First-principles data

Calculations on atomic Br adsorbed on Si-terminated hexagonal MoSi2(10-11) with rev-vdW-DF2 (remark: the surface itself rearranges) yield a shortest bond from adsorbate Br to surface Si of 2.40 Å and a shortest bond from adsorbate Br to surface Mo of 2.73 Å.

Calculations on an O atom (bonded to 1 In, 1 Ga and 1 Zn; 2.99 Å from the defect) at interstitial H (charge -1; as a hydroxyl; nearest metals Zn at 2.6 Å, Ga at 2.6 Å, Ga at 2.7 Å, In at 3.3 Å and In at 3.3 Å) in a-In–Ga–Zn–O with cation ratio In:Ga:Zn = 1:3:2 with HSE06 on r2SCAN geometries (remark: such values missed their lab check; a learned potential made the glass; metals trap two of the electrons, and in HSE06 such forms are almost never as stable as charge +1) yield a quadrupole coupling C_Q of ¹⁷O of 4.44 MHz.

With r2SCAN+rVV10, we obtain for the reaction MoOCl4 → MoOCl3* + Cl* at a full inhibitor layer of (dimethylamino)trimethylsilane (bound by SiMe3(NMe2) → SiC5H14N* + ½ H2; 2.0 per nm²) on bare W(110) (1.48 nm² cell) (remark: the inhibitors move aside, over an unknown barrier) a reacting Mo-Cl distance at the transition state of 2.86 Å, a reacting Mo-W distance at the transition state of 2.89 Å and a reacting Cl-W distance at the transition state of 2.51 Å.

With r²SCAN, we obtain for an O atom (bonded to 1 In, 1 Ga and 2 Zn; 2.88 Å from the defect) at an O vacancy (charge +2; the missing O was bonded to 1 In, 1 Ga and 1 Zn; nearest metals In at 2.5 Å, Zn at 2.7 Å, Ga at 2.8 Å, Zn at 3.0 Å and In at 3.1 Å) in amorphous InGaZnO4 of low density (5.24 g/cm³) (remark: not checked against measurements; a learned potential made the glass; without the cell's charged background, about 0.2 eV higher per unit of positive charge; with the core hole its sign may differ) an initial-state O 1s binding-energy shift (relative to its element's mean in the defect-free film) of 1.08 eV and an initial-state O 1s binding-energy shift (relative to the same atom without the defect) of 0.58 eV.

With rev-vdW-DF2, we obtain for Ir(111) with adsorbed IrO (remark: this method missed its lab check) a formation energy (against Ir(s), H2O(g) and H2(g)) of 1.27 eV.

Calculations on rock-salt Zn₀.₆₇Mg₀.₃₃O with 2.08% Ge substitution and 2.08% compensating cation vacancies (both per cation site) (stress-free, Zn₃₀Mg₁₆GeO₄₈ SQS supercell, one configuration) with r2SCAN+rVV10 yield a mean Bader charge of Zn of 1.33 e, a mean Bader charge of Mg of 1.75 e, a mean Bader charge of Ge of 2.47 e and a mean Bader charge of O of -1.46 e.

Calculations on the removal of one chlorine atom from an isolated MgCl(NH₂) molecule to leave Mg(NH₂) with PBE0-D3(BJ)//ωB97X-D3(BJ) (remark: not checked against measurements) yield a bond dissociation energy at 0 K of 4.72 eV.

Calculations on Mo on Si's site in 4H-SiC (P63mc) (4H polytype, quasi-cubic (k) Si site, neutral, 2 unpaired electrons) with r2SCAN + T-matrix (remark: not checked against measurements; leaves out scattering by the defect's spin or reorientation) yield a resonant phonon-scattering frequency of 3.7 THz.